According to DFT-LDA, a bilayer of GaSe-type GaInS2 (S-Ga-In-S from the bottom) on SnSe2 midway between AbC AbbA and AbC BccB stacking (site order bottom to top, uppercase = anion, coherently strained layers) (remark: not checked against measurements) has an energy relative to AbC AbbA stacking of 21.45 meV per unit cell, an interlayer gap Δz between the interfacial atomic planes of 3.052 angstrom and an electrostatic potential offset between vacuum plateaus (top minus bottom) of -276.1 mV. At the r2SCAN+rVV10 on rev-vdW-DF2 geometries level, an ordered monolayer of the thiol C18H38S (R-SH → RS* + H*, R = octadecyl, H* on a surface anion) on unmodified ZrO2(001) in the monoclinic phase (remark: not checked against measurements; the surface may rebuild to a lower form; a small difference, which magnifies errors; at one density or more, includes a rearrangement of the surface) shows an incremental reaction energy per added molecule (2.48 → 3.73 nm⁻², negative if exothermic) of -3.3 eV. According to LAK ΔSCF on r2SCAN geometries, an In atom (neighbours O at 2.08, 2.11, 2.12, 2.13 and 2.17 Å; nearest metal Zn at 2.96 Å; 2.32 Å from the defect) at an O vacancy (charge +2; the missing O was bonded to 2 In and 1 Ga; nearest metals In at 2.0 Å, In at 2.3 Å, Ga at 2.5 Å, In at 3.1 Å and In at 3.4 Å) in a-In–Ga–Zn–O with cation ratio In:Ga:Zn = 2:1:1 (remark: not checked against measurements; a learned potential made the glass; includes a lasting rearrangement of the glass; without the cell's charged background, about 0.2 eV higher per unit of positive charge) has an In 3d core-level binding energy shift relative to the In average in the defect-free film of 0.17 eV. At the ωB97M-V/SMD//B3LYP-D4 level, the second transition state in the aqueous cleavage of the Si-H bond of SiH(SiH3)(OH)-H (a cluster model of silicon) by water (3 further explicit waters, in pure water, associative path; at this point: Si-H breaks and H transfer) shows a Wiberg bond index of the Si–H bond to the leaving group of 0.35, an IAO partial charge of the central Si of 1.11 e and an IAO charge on the leaving H of -0.29 e. According to r2SCAN meta-GGA, diffusion of the pair of substitutional Si and a vacancy on Ni sites in bulk NiAl (remark: this method missed its lab check; the defect's lowest form includes an antisite, and might come apart; a path might leave an antisite behind) has a migration activation energy of 2.51 eV. According to PBEsol on rescaled r2SCAN geometries, (100) cleavage with Li replacing Mo atoms at the fracture plane in molybdenum (Mo) (space group Im-3m) (Li coverage 2.52 atoms nm⁻² or 1 per 4 primitive 1×1 cells, no net cell charge, cleavage through a 1.58 Å interlayer gap) (remark: the same calculation in r2SCAN missed its lab check; may be of another magnetic state) has a change in relaxed cleavage energy per lithium atom (energy of segregation from the crystal to the cleaved surface, negative means embrittlement) of -2.56 eV and a relaxed (W_sep − W_sep,pure)/W_sep,pure of -14.8 %. At the HSE06 ΔSCF on r2SCAN geometries level, an In atom (with a share of the trapped electrons; neighbours O at 2.12, 2.15, 2.18 and 2.22 Å; nearest metal In at 2.78 Å; 1.96 Å from the defect) at an O vacancy (charge 0; the missing O was bonded to 3 In; nearest metals In at 1.9 Å, In at 2.0 Å, In at 2.5 Å, Zn at 3.0 Å and Zn at 3.1 Å) in indium zinc oxide (amorphous, 2 In per 1 Zn) (remark: not checked against measurements; a learned potential made the glass) shows an In 3d core-level binding energy shift relative to the In average in the defect-free film of -0.57 eV. According to rev-vdW-DF2, the fragmentation of adsorbed Si2Cl6 into adsorbed SiCl2SiCl3 and one chlorine adatom on the Si-terminated (111) face of C54 TiSi2 precovered with fluorine at an areal density of 13.2 atoms/nm² (lateral cell area: 1.36 nm²) (remark: the layer has a lower arrangement that the search missed; the surface itself rearranges; counts from the reactant's rearranged layer; the top may be too high, as its layer is in a higher form than the reactant's; the search may have missed a lower arrangement of the layer; may include a further rebuilding of the surface; the layer is metastable; the barrier may be too low, as DFT didn't follow the whole path) has a dTS(Si-Cl), breaking bond of 3.17 angstrom, a magnitude of the imaginary frequency at the transition state in the rigid-slab approximation of 24 cm-1, a Bader charge on the adsorbate in the transition state (net) of -0.44 e and a ZPE(TS) − ZPE(reactant state) of -0.03 eV. According to HSE06 ΔSCF on r2SCAN+rVV10 geometries, a C atom (in a molecule with no bond to the surface; bonded to 3 H and N) of intact adsorbed HNEtMe on am-SiO2 with a surface OH concentration of 4.1 per nm² (coverage 0.69 × 10¹⁴ cm⁻²) (remark: its lab check passed, but had no case like this; one small patch, and a learned potential made the glass; the surface is metastable, as it has a lower form; at best metastable, as a reacted form is lower) has a binding energy Eb of the carbon 1s level with respect to the vacuum level of the surface without adsorbates (calibrated to one measured line) of 291.44 eV. According to HISS, Ni substituting for La in hexagonal lanthana (net spin moment: 5 μB for charge +2, 4 μB for charge +1) (remark: the same atoms are lower as another defect; the spin is unsure; such values missed their lab check) has an Eem^vert (e⁻ capture, initial q = +2) of 3.50 eV and an E_abs for electron photoemission to the conduction band from q = +1 (vertical) of 5.88 eV. According to PBEsol on HSE06 geometries, a pair made of Zn substituting for Al and Li substituting for Al in wurtzite aluminum nitride (space group P63mc) (charge -1, spin 1, about Cs symmetry, nucleus: Al with 4 N at 1.86 to 1.91 Å, 4.63 Å from the atom with the most spin, mean of 4 alike) has a ²⁷Al quadrupolar coupling constant of 4.41 MHz and a spin density integrated over the atom's Voronoi cell of 0.002 electrons. According to LAK on r2SCAN geometries, an O atom (bonded to 1 In, 1 Ga and 1 Zn; 3.72 Å from the defect) at an O vacancy holding one H (charge +1; as H on metal; the missing O was bonded to 1 In and 2 Ga; nearest metals Ga at 1.6 Å, Ga at 2.8 Å, In at 2.8 Å, In at 2.9 Å and Zn at 3.2 Å) in a-In–Ga–Zn–O with cation ratio In:Ga:Zn = 1:2:1 (remark: such values missed their lab check; a learned potential made the glass) has a C_Q(¹⁷O) of 4.44 MHz. At the PBE0-D3(BJ)//ωB97X-D3(BJ) level, gas-phase oxidative addition of CH3CH2I at Ir(hfac)(CO)2 to form Ir(C2H5)(hfac)I(CO)2 (hfac: hexafluoroacetylacetonate) (remark: the same calculation in ωB97M-V missed its lab check on transition metals' reaction enthalpies; the path may end in a higher isomer of the product) shows a reaction enthalpy ΔHr (298 K) of -63.6 kJ/mol. At the r2SCAN+rVV10 level, a single Zn atom adsorbed on Ru(0001) with a monolayer of H in the fcc hollow sites shows a shortest distance to an H atom at the transition state of the lowest-barrier hop of 2.09 angstrom, a Δz from the clean surface's topmost atom, at the saddle point of the hop with the lowest activation energy of 1.49 angstrom, a q_Bader at the saddle point of the easiest hop of 0.33 e and an absolute value of the Hirshfeld-projected spin moment on the adatom, easiest-hop TS of 0.37 Bohr magnetons. According to r2SCAN on HSE06 geometries, a pair made of a missing O atom and Ca substituting for Al in sapphire (aluminum oxide) (charge +2, spin 1/2, about C1 symmetry, nucleus: O with 4 Al at 1.87 to 2.01 Å, 2.52 Å from the atom with the most spin) (remark: in a test radical the isotropic part was over 25% off the all-electron value) has an isotropic ¹⁷O hyperfine constant A_iso of -19.1 MHz and a uniaxial hyperfine constant b of the oxygen-17 nucleus (A∥ = a + 2b) of -21.2 MHz. According to LAK on r2SCAN geometries, a Zn atom (bonded to 5 O; 3.26 Å from the defect) at an O vacancy with one H 2.1 Å away (charge -1; as H on metal; the missing O was bonded to 1 In, 1 Ga and 1 Zn; the metals nearest to the vacant site are Zn at 1.5 Å, Ga at 1.6 Å, In at 2.4 Å, Ga at 3.1 Å and Zn at 3.3 Å) in a-In–Ga–Zn–O with cation ratio In:Ga:Zn = 1:3:2 (remark: such values missed their lab check; a learned potential made the glass; the structure isn't a minimum in HSE06; metals trap two of the electrons, and in HSE06 such forms are almost never as stable as charge +1) has a zinc-67 quadrupolar coupling C_Q of 18.6 MHz.